We ran r2SCAN+rVV10 on NiGeAs$_2$O$_6$ (R3) and found that its volume is 12.8 Å³ per atom.